Calculated properties

| Formula | Space group | System | Method | Remark | Result |
|---|---|---|---|---|---|
| K2Ag2TiSe4 | C222 | - | MACE-MPA-0 (machine-learned potential) | - | lowest Γ-point phonon frequency excluding acoustic modes (imaginary reported as negative) 19.53 cm-1 |
| Na2SrSiO4 | I-42m | - | PBEsol | - | lowest Γ-point phonon frequency excluding acoustic modes (imaginary reported as negative) 76.24 cm-1; relative permittivity ε_r (electronic contribution, averaged over directions) 2.949; direction-averaged n(0) 1.717; linear birefringence (e-ray index minus o-ray index) 0.059 |
| BaMgAg₂Al₂ intermetallic | P3̄m1 | - | HSE06 | - | lowest Γ-point phonon frequency excluding acoustic modes (imaginary reported as negative) 67.76 cm-1 |
| MgPt₂Al intermetallic | I4/mmm | - | HSE06 | - | lowest Γ-point phonon frequency excluding acoustic modes (imaginary reported as negative) 67.94 cm-1 |
| Mg3Y6Al2In | Immm | +4.5% shear strain between [010] and [001] | PBEsol | - | lowest Γ-point phonon frequency excluding acoustic modes (imaginary reported as negative) 49.14 cm-1 |
| ZrZnAg | I4mm | - | PET-OMAD-S (machine-learned potential) | - | lowest Γ-point phonon frequency excluding acoustic modes (imaginary reported as negative) 122.2 cm-1 |
| B₂Br₅Cl | Pm | at a pressure of 8 GPa | rVV10 | - | lowest Γ-point phonon frequency excluding acoustic modes (imaginary reported as negative) 64.91 cm-1 |
| nickel germanide Ni₇Ge | Fm3̄m | ε_biax = +3.6% in the (001) plane | HSE12 | doubtful | lowest Γ-point phonon frequency excluding acoustic modes (imaginary reported as negative) 110.0 cm-1 |